Simulation summary

According to HSE06, a (10-10)-oriented surface of 6H-Ru$_2$NiBa$_3$O$_9$ (half a plane of Ba$_2$Ni$_2$ termination above O, from the bulk band edges) has an ionization potential of 5.03 eV. At the HSE06 on a learned potential's paths level, Cu migration by the interstitial mechanism in Cu2CoSnS4 (I-42m) (charge: 1, path: the easiest) shows a migration barrier of 0.25 eV. At the r²SCAN level, a pair made of Si at the B position and O at the N position in boron nitride (#216) shows a metastable transition level above valence band (+2/+1) of 3.68 eV and a metastable transition level above valence band (+1/0) of 3.12 eV. According to r²SCAN, a (10-1)-oriented surface of double perovskite RuDySr$_2$O$_6$ (O termination above O and O) has a surface energy of 1.34 J/m2. According to r²SCAN, a (130)-oriented surface of Ru$_3$TaSc$_2$ (#65) (half a plane of Ru termination above Sc$_2$Ta) has a work function of 3.71 eV. According to r²SCAN, a (100)-oriented surface of NiGdSb$_2$ (#129) (NiGdSb2 termination above NiGdSb2) has a work function of 4.04 eV. According to HSE06, a pair made of B at a substitutional site and As at a substitutional site in diamond (carbon) (remark: shallow levels aren't counted) has an only stable charge of 0 e. At the r²SCAN+rVV10 level, a random alloy of HfSe1.125S1.875 (P21/m) shows a volume of 21.8 Å³/atom. At the r²SCAN+rVV10 level, the La₂CuScTe₅ (001) surface (Cmc2₁) (top layer half a layer of La, then Te and La, from the bulk band edges) shows an electron affinity of 3.97 eV. At the HSE06 level, a vacancy of Al next to interstitial H in α-Al2O3 (R-3c) (remark: the host may rearrange around v_Al–H_i(+2); the host may rearrange around v_Al(+1); v_Al can rearrange into a lower defect) shows a binding energy (positive if they attract) (v_Al(+1) + H_i(+1) → v_Al–H_i(+2)) of 1.46 eV. According to r²SCAN+rVV10 with HSE06 band edges, Nb at the Mo position in Mo$_2$SeS$_3$ (#156) (Wyckoff site 1a, x = 0, y = 0, z = 0) has a transition level above valence band (0/-1) of 0.09 eV and a transition level below conduction band (0/-1) of 1.08 eV. At the HSE06 level, Pm on K's site in K4B10O15(OH)4 (C2/c) (site 8f at 0.22 0.39 0.35) (remark: 4f levels left out) shows a transition level above valence band (-1/-2) of 6.29 eV and a transition level below conduction band (-1/-2) of 0.72 eV. At the r²SCAN+rVV10 with HSE06 band edges level, O at the As position in Al$_2$K$_3$As$_3$ (#11) (Wyckoff site 2e at 0.67, 0.25, 0.26, growth conditions giving the lowest defect formation energy) (remark: further charges may be stable) shows a formation energy with Fermi level at valence band top (charge +1) of -0.12 eV and a formation energy with Fermi level at valence band top (charge -1) of 3.14 eV. According to HSE06, the (010) surface of Ge7Si25 (P1) (ending in Ge2Si6 over Ge2Si6 and GeSi7, from the bulk band edges) has an ionization potential of 5.17 eV. At the HSE06 level, a (01-1)-oriented surface of Fe$_3$Ca$_2$O$_8$ (#2) (O termination above O and Ca, from the bulk band edges) shows an ionization potential of 6.65 eV. According to r²SCAN with HSE06 band edges, O at the N position in Y$_4$N$_2$S$_3$ (#58) (remark: further charges may be stable) has a transition level below conduction band (+1/0) of 0.05 eV.